| formula | space group | functional | remark | enthalpy of formation [eV atom⁻¹] | expt. |
|---|---|---|---|---|---|
| Hg$_2$Mn$_2$MgTe$_5$ | Imm2 | MACE-MPA-0 (machine-learned potential) | not the ground state | -0.32 | - |
| SnTi$_2$MgSrO$_8$ | Cm | HSE06 | - | -2.73 | - |
| LiKS | P$\bar{6}$m2 | PBEsol | - | -1.18 | - |
| Ce$_2$O$_2$Se | P$\bar{3}$m1 | PBEsol | - | -3.00 | - |
| VGaO$_4$ | I$\bar{4}$ | r²SCAN | - | -2.30 | - |
| Ni$_2$CoPtSi$_2$ | P4mm | rev-vdW-DF2 | - | -0.51 | - |
| NiLaSi | I4$_1$md | PBEsol | - | -0.73 | - |
| IrRh$_2$ | Immm | PBEsol | - | -0.03 | - |
| Cd3SSe2 | Cc | GAM | - | -0.54 | - |
| Cd4SnTe5 | I4/mmm | LDA | - | -0.26 | - |
| ZnAu$_2$Sc$_2$Mg$_3$ | P$\bar{4}$m2 | HSE06 | - | -0.50 | - |
| VTaZrSi$_6$ | P2 | SCAN | - | -0.41 | - |
| BaRh2P2 | I4/mmm | TM | - | -0.99 | - |
| AuTa$_3$ | Cmmm | HSE06 | doubtful: it includes the strain energy of another functional's geometry | -0.06 | - |
| RuWTa$_2$ | Fm$\bar{3}$m | SevenNet-0 (machine-learned potential) | - | -0.30 | - |
| ordered K$_{0.75}$Rb$_{0.25}$F$_2$ | Immm | r²SCAN+D3(BJ)-ATM | - | -1.86 | - |
| As$_2$Se$_3$ | P$\bar{3}$m1 | optB88-vdW | - | -0.13 | As2Se3 (monoclinic, P21/c): formation enthalpy = -102.5 kJ/mol (298.15 K) |
| Mo$_2$WS$_4$Te$_2$ | Cm | r²SCAN+D3(BJ) | - | -0.77 | - |
| ZnPdBaAs$_2$ | I$\bar{4}$m2 | HSE06 | doubtful: it includes the strain energy of another functional's geometry | -0.77 | - |
| Al$_3$Zr$_6$CN$_2$ | C2/m | PBEsol | - | -1.02 | - |
| Zn$_2$Y$_2$Te | P$\bar{6}$m2 | r²SCAN | - | -0.91 | - |
| AgLaZnIn2 | I-4m2 | PBEsol | - | -0.34 | - |
| AuYSrSe$_3$ | Cmcm | HSE06 | - | -1.66 | - |
| CdHgZn2Se4 | R3m | HSE06 | - | -0.68 | - |
| HfMgSiO$_5$ | Cc | r²SCAN | - | -3.27 | - |
| ZnSc$_2$ | Cmcm | SOGGA | - | -0.24 | - |
| GaAl$_3$AsBi$_3$ | P3m1 | HSE06 | - | -0.09 | - |
| Al$_2$Pt$_3$Ca | P6/mmm | MACE-MPA-0 (machine-learned potential) | - | -1.03 | - |
| HSbS$_2$ | C2/m | BEEF-vdW | - | -0.24 | - |
| Al$_2$CoMo | P4/mmm | TM | not the ground state; doubtful | -0.20 | - |
| Zr$_2$HfC | C2/c | optB88-vdW | doubtful: it includes the strain energy of another functional's geometry | -0.46 | - |
| Zr$_3$P$_2$O$_3$ | Cmcm | LDA | doubtful: it includes the strain energy of another functional's geometry | -2.28 | - |